According to HSE06, an oxygen vacancy (V_O) in the vicinity of the β-Ga₂O₃(2̄01)/amorphous Al₂O₃ interface (6.0 Å into the β-Ga2O3 from interface 1) (remark: one site in one model; this method missed its lab check) has a (+2/0) trap energy level above the β-Ga₂O₃ valence band (ET − EV) of 3.22 eV. At the HSE06 level, an oxygen vacancy (V_O) in the vicinity of the β-Ga₂O₃(2̄01)/amorphous SiO₂ interface (2.9 Å into the β-Ga2O3 from interface 1, at a site bonded to 4 Ga) (remark: one site in one model; not converged with the cell's size; this method missed its lab check) shows a (+2/0) trap energy level above the β-Ga₂O₃ valence band (ET − EV) of 3.00 eV, a transition level below conduction band of β-Ga2O3 (+2/0) of 1.19 eV, a defect level (+2/0) above EV of a-SiO₂ of 3.84 eV, an energy from the +2/0 transition level up to the amorphous SiO₂ CBM of 3.63 eV, a (0/-2) trap energy level above the β-Ga₂O₃ valence band (ET − EV) of 3.72 eV and a transition level below conduction band of β-Ga2O3 (0/-2) of 0.47 eV.